## Ag-Al compound Ag₄Al₅ (I4/mmm, #139), (1 0 0)-oriented surface, 4.3 Å film
r2SCAN results
remark: doubtful
density of states within about 0.2 eV of the Fermi level: 0.222 states/eV per atom

## Cs₂GeBrCl₄I (I4mm, #107)
r2SCAN results
elastic Debye temperature: 133.5 K

## bismuth indium fluoride BiInF₆ (R-3, #148), (11-20)-oriented surface, 11.7 Å film
HSE06 results
ionization energy: 9.54 eV

## IrB (Cmcm), Co substituting for Ir, 1 in 16
r2SCAN results
lattice constant a: 3.982 Å
lattice constant b: 5.836 Å
lattice constant c: 3.899 Å
mean distance from the doped site to its 5 nearest neighbours: 2.066 Å
change in volume per atom: -1.465 %

## molybdenum gallium carbide Mo₂Ga₂C (P6₃/mmc, #194), O-for-C substitution, 25% O
r2SCAN results
remark: doubtful: the cells may differ in a second way, such as a distortion that only some of them made, so their differences needn't come from the stated change
mean distance from the doped site to its 6 nearest neighbours: 2.402 Å
change in volume per atom: -0.458 %

## magnesium mercury telluride MgHg₂Te₃ (Imm2, #44), (0 1 0)-oriented surface, 6.9 Å film
HSE06 results
mean distance to the nearest neighbour: 2.779 Å
distance between the film's outermost nuclei: 4.902 Å
shortest distance between two atoms: 2.761 Å

## Mg2Cd2ZnTe5 (I-4m2), neutral Zn vacancy, 50-atom cell
M05 results
computed widest gap near the Fermi level: 1.984 eV
largest spin moment on one atom: 0.246 μB

## TlGeSbBr₆ (P312, #149), neutral interstitial Br, 27-atom cell, from the pure elements
PBEsol+D3 results
remark: doubtful: it includes the strain energy of another functional's geometry
defect formation energy: 0.16 eV